Simulation summary

With TPSS, we obtain for wurtzite BeO ([0001], [11-20] shear strain component = +3.38%) an energy difference ΔE with respect to the unstrained lattice of 3.412 meV per atom and a shear stress component of 4.615 GPa. Calculations on MnTiO3 (R3c) ((0001) biaxial strain, ε_∥ = -2.25%, ε_⊥ = 0) with MACE-MPA-0 (machine-learned potential) yield an energy difference ΔE with respect to the unstrained lattice of 15.31 meV per atom and an average in-plane stress (tensile positive) of -9.949 GPa. With MACE-MPA-0 (machine-learned potential), we obtain for WMoN2 (P-3m1) (-0.5% biaxial strain in the (0001) plane) an energy difference ΔE with respect to the unstrained lattice of 1.516 meV per atom and an average in-plane stress (tensile positive) of -4.953 GPa. Calculations on La2IrSn4 (Amm2) ((010) biaxial strain, ε_∥ = +3%, ε_⊥ = 0) with SevenNet-0 (machine-learned potential) yield an energy difference ΔE with respect to the unstrained lattice of 18.62 meV per atom and an average in-plane stress (tensile positive) of 3.256 GPa.